Calculations on the band of the O-H stretch of OH bonded to Hf and Si (one mode per cell) at the reacting site after the step Hf-O-H* + ZnEt2 → Hf-O-ZnEt* + C2H6 (earlier: HfCl4 binds at O-H and loses Cl as HCl, then H2O replaces the grafted group's Cl with OH, releasing HCl (three times)) on α-cristobalite SiO2(101) with 4.9 single silanols per nm² (1.6 nm² cell) with rev-vdW-DF2 (remark: not checked against measurements; the product may have lower forms) yield an IR intensity per cell with the field normal to the surface of 12 km/mol.